Task: estimate the harmonic transition-state theory on r2SCAN+rVV10//rev-vdW-DF2 result for the reaction Ir(hfac)(CO)2* → Ir(CO)2* + hfac* on Ir(211) precovered with 5.5 CH3 per nm² (1.82 nm² cell, hfac: hexafluoroacetylacetonate) (remark: the same calculation in rev-vdW-DF2 missed its lab check on clean surfaces' barriers; may be too fast, as any rise to the separated fragments isn't counted).
Answer: log10 k_fwd (s⁻¹) at 200 °C 6.7, log10 k_fwd (s⁻¹) at 300 °C 7.8, log10 k_fwd (s⁻¹) at 400 °C 8.6 and log10 of the reactive sticking coefficient at 300 °C, neglecting site blocking by the layer 0.0

Task: estimate the harmonic transition-state theory on optB88-vdW//rev-vdW-DF2 result for CH* → C* + H* on Rh(100) (remark: the same calculation in rev-vdW-DF2 missed its lab check on barriers).
Answer: log10 k_fwd (s⁻¹) at 200 °C 6.7, log10 k_fwd (s⁻¹) at 300 °C 7.8, log10 k_fwd (s⁻¹) at 400 °C 8.7 and log10(k_rev/s⁻¹) at 300 °C, per site at unit coverages 5.6

Task: estimate the harmonic transition-state theory on RPBE//rev-vdW-DF2 result for CH3OH(ads) → CH3O(ads) + H(ads) on Ru(0001) with 2.9 nm⁻² of preadsorbed trimethylenemethane (1.02 nm² cell, tmm: trimethylenemethane).
Answer: log10 k_fwd (s⁻¹) at 200 °C -5.9, log10 k_fwd (s⁻¹) at 300 °C -3.0, log10 k_fwd (s⁻¹) at 400 °C -1.0, log10(k_rev/s⁻¹) at 300 °C, per site at unit coverages 3.2 and log10 of the reactive sticking coefficient at 300 °C, neglecting site blocking by the layer -18.6

Q: What does harmonic transition-state theory on r2SCAN+rVV10//rev-vdW-DF2 give for SiH4* → SiH3* + H* on Mo(110) precovered with 2.7 N(CH3)2/nm² (1.12 nm² of surface per periodic cell) (remark: the same calculation in rev-vdW-DF2 missed its lab check on clean surfaces' barriers; an adsorbed state may be short-lived; it may split as it lands)?
A: The log10 k_fwd (s⁻¹) at 200 °C is 12.7, the log10 k_fwd (s⁻¹) at 300 °C is 12.8 and the log10 k_fwd (s⁻¹) at 400 °C is 12.8.